{"formula": "LaYO₂(O₂)", "sg": "Cm", "xc": "Boltzmann equation in the hybrid HSE06", "off-diagonal share of the lattice thermal conductivity at 300 K in an HSE06 BTE calculation [%]": 2.71, "lattice thermal conductivity anisotropy ratio κ_max/κ_min at 300 K (BTE, HSE06)": 1.38, "lowest principal lattice thermal conductivity (LTC) at 300 K from an HSE06 phonon BTE calculation [W m⁻¹ K⁻¹]": 5.99, "phonon ⟨Γ/ω⟩ at 300 K (HSE06, BTE) [%]": 2.14, "HSE06 lattice thermal conductivity κ_lat at 300 K, averaged over x, y and z [W m⁻¹ K⁻¹]": 7.38}
{"formula": "Rh₂Sn₃S₃ (rhodium tin sulfide)", "sg": "R-3", "xc": "r²SCAN+rVV10", "mean atomic volume [Å3/atom]": 20.6}